{"formula": "α-Ta2C", "case": "(0001) plane strained biaxially by -2%", "experimental value": "unstrained Ta2C (P-3m1): density = 15 g/cm³; unstrained Ta2C (anti-CdI2 type, P-3m1): a = 3.104, c = 4.939 Å (neutron powder diffraction)", "xc": "GGA-PBEsol", "lattice parameter a [Å]": 3.036, "length of lattice vector c [Å]": 4.982, "theoretical density [g/cm³]": 15.62, "average nearest-neighbor distance ⟨dNN⟩ [Å]": 2.163, "shortest C–X distance (X in the first shell) [Å]": 2.163, "longest C bond length in the first coordination shell [Å]": 2.163}
{"formula": "TaRuO4 (tantalum ruthenium oxide)", "sg": "Pmn21, orthorhombic", "xc": "GGA-PBEsol", "calculated E_gap [eV]": 0.0}